At the r2SCAN+rVV10 level, DyUSe4 (C2/m) shows a mean atomic volume of 30 Å3/atom.
At the r2SCAN+rVV10 level, lanthanum bismuth telluride (La2BiTe) (R-3m) shows a N(EF) of 0.46 per eV per atom.
At the r2SCAN + spin-orbit coupling level, C5H9N2O8Y (C2221) shows a valence-band spin splitting of 6 meV and an energy separation of the spin-split conduction bands of 0.00 meV.
At the r²SCAN level, ScMgZn6 intermetallic (Amm2) shows a resistivity–mean free path product along the worst axis of 13.9 ×10⁻¹⁶ Ω m².
According to r²SCAN, GdPdTl (P-62m) has an elastic stiffness constant C11 of 131 GPa, an elastic stiffness constant C12 of 73.9 GPa, an elastic stiffness constant C13 of 75.7 GPa, an elastic stiffness constant C33 of 100 GPa and an elastic stiffness constant C44 of 43.6 GPa.
At the r²SCAN level, TmRhSn intermetallic (P-62m) shows a G of 48.0 GPa, an elastic modulus of 127 GPa, a Poisson's ratio of 0.33, a density of 10.7 g/cm3, a bulk modulus of elasticity of 120 GPa and a universal anisotropy index A^U of 0.52.
According to r2SCAN+rVV10, thallium silver neptunium selenide (Tl2AgNp2Se6) (P-1) has a mean atomic volume of 30 Å3/atom.
At the r²SCAN level, Ti2Ni2Rh2GaAl (P-4m2) shows an ε2^inter(0.5 eV) of 42, an ε2^inter(0.75 eV) of 29, an ε2^inter(1 eV) of 28, an ε2^inter(1.25 eV) of 26, an ε2^inter(1.5 eV) of 28 and an ε2^inter(2 eV) of 22.
According to r²SCAN, cobalt aluminum germanide (Co2AlGe) (Fm-3m) has a magnetisation μ0M of 0.34 T and a spin polarisation at the Fermi level of 43 %.
According to r²SCAN, Sr2O(CN2) (R-3m) has an elastic stiffness constant C11 of 108 GPa, an elastic stiffness constant C12 of 47.9 GPa, an elastic stiffness constant C13 of 53.5 GPa, an elastic stiffness constant C33 of 162 GPa, an elastic stiffness constant C44 of 6.3 GPa and an elastic stiffness constant C14 of 2.0 GPa.
According to r2SCAN+rVV10, MgIn4Bi2 (Cmmm) has an elastic stiffness constant C44 of 3.7 GPa, an elastic stiffness constant C55 of 10.7 GPa and an elastic stiffness constant C66 of 3.4 GPa.
According to r²SCAN, Y2Pt3GaSn4 (P-4m2) has an Y 4d partial density of states at the Fermi level per eV per Y atom of 0.35, a Pt 5d partial density of states at the Fermi level per eV per Pt atom of 0.13, a Ga 4s partial density of states at the Fermi level per eV per Ga atom of 0.037, a Ga 4p partial density of states at the Fermi level per eV per Ga atom of 0.13, a Sn 5s partial density of states at the Fermi level per eV per Sn atom of 0.031 and a Sn 5p partial density of states at the Fermi level per eV per Sn atom of 0.18.
According to r²SCAN, Ca3Au4Zn2 intermetallic (C2/m) has a reflectance at 450 nm of 60 %, a reflectance at 550 nm of 59 %, a reflectance at 633 nm of 59 % and a reflectance at 650 nm of 59 %.
At the r²SCAN level, Cu1 Hg1 O6 Se2 (P21/c) shows a computed Eg^dir of 1.72 eV and a computed E_gap with SO coupling of 1.71 eV.
According to r2SCAN+rVV10, lanthanum gallium selenide (La2Ga2Se) (R-3m) (remark: metallic, and in good metals electrons carry most of the heat) has a B/G ratio of 1.40, a compressional wave velocity of 4.64 km/s, a transverse sound velocity of 2.80 km/s, an average acoustic velocity of 3.10 km/s, a TD of 313 K and a minimum lattice thermal conductivity κ_min of 0.66 W m⁻¹ K⁻¹.
At the r²SCAN level, Ru-99 Mossbauer data on Ru2InSn intermetallic (Fm-3m) shows a chemical isomer shift of Ru relative to ruthenium metal of -0.79 mm/s and a Ru quadrupole coupling constant of 0.00 mm/s.
At the r²SCAN level, LaAg4Ga2 (Cmmm) shows an average atomic basin volume of lanthanum from Bader analysis of 23.4 Å^3, an average atomic basin volume of silver from Bader analysis of 19.9 Å^3 and an average atomic basin volume of gallium from Bader analysis of 18.6 Å^3.
According to HSE, lithium scandium uranium sulfide (Li3ScU2S6) (C2/m) has a computed Eg^dir of 0.42 eV.
At the r²SCAN level, CaIrO3-type aluminum oxide shows an Al 3p PDOS per atom integrated over occupied states of 0.7, a DOS-weighted average of E − E_VBM over occupied Al 3p states of -4.87 eV, an O 2p PDOS per atom integrated over occupied states of 5.2 and a DOS-weighted average of E − E_VBM over occupied O 2p states of -3.43 eV.
At the r²SCAN level, ScHfCu intermetallic (P4/nmm) shows a N(EF) including spin-orbit coupling of 0.76 per eV per atom and a cohesive energy with SOC of 4.77 eV/atom.
At the r2SCAN+U level, MnIn2CrO6 (P1) shows a Mn 3d PDOS per atom integrated over occupied states of 4.9, a DOS-weighted average of E − E_VBM over occupied Mn 3d states of -3.77 eV, an In 5s PDOS per atom integrated over occupied states of 0.6, a DOS-weighted average of E − E_VBM over occupied In 5s states of -5.68 eV, an In 5p PDOS per atom integrated over occupied states of 0.7 and a DOS-weighted average of E − E_VBM over occupied In 5p states of -4.20 eV.
At the HSE level, Cr1 N1 O5 Ta2 (P1) shows a computed VBM–CBM gap of 3.1 eV.
According to r²SCAN, SrFe4Al8 intermetallic (I4/mmm) has an elastic stiffness constant C11 of 238 GPa, an elastic stiffness constant C12 of 17.7 GPa, an elastic stiffness constant C13 of 29.5 GPa, an elastic stiffness constant C33 of 236 GPa, an elastic stiffness constant C44 of 60.6 GPa and an elastic stiffness constant C66 of 63.0 GPa.
At the r2SCAN+rVV10 level, BaSr2S3 (Immm) shows an E(VB) − E(VB−1) of 0.00 eV.
At the r2SCAN+U level, BaLuCo4O7 (Pna21) shows an average Ba Bader charge of 1.60 e, an average Lu Bader charge of 2.22 e, an average Co Bader charge of 1.36 e and an average O Bader charge of -1.32 e.
At the r²SCAN level, ScPd3 intermetallic (P63/mmc) shows a reflectance at 450 nm of 59 %, a reflectance at 550 nm of 59 %, a reflectance at 633 nm of 50 % and a reflectance at 650 nm of 49 %.
At the HSE level, Li3FeV(PO4)2(OH)2 (P1) shows a computed VBM–CBM gap of 2.2 eV.
According to r²SCAN, DyCd3 intermetallic (Cmcm) has a Dy 5d PDOS per atom integrated over occupied states of 2.9, a normalized first moment of the occupied Dy 5d projected density of states about EF of -1.66 eV, a Cd 4d PDOS per atom integrated over occupied states of 10 and a normalized first moment of the occupied Cd 4d projected density of states about EF of -9.10 eV.
According to r²SCAN, V2CuAu (P4mm) has a color coordinate L* of 81, a CIELAB red-green coordinate a* of 0.00, a color parameter b* of 0.00 and a C* of 0.00.
At the r²SCAN level, cobalt silicide (CoSi64) (P-43m) shows an average Co Bader charge of 0.12 e and an average Si Bader charge of 0.00 e.
According to r2SCAN+U, scandium molybdenum oxide (ScMoO2) (C2/c) has a me* along c of 0.083 m0, a me* along b of 0.25 m0 and an electron effective mass m* parallel to the reciprocal axis a* of 18 m0.
At the HSE level, francium copper iron fluoride (Fr2Cu3FeF12) (C2/m) shows a computed Eg (one spin channel) of 4.02 eV.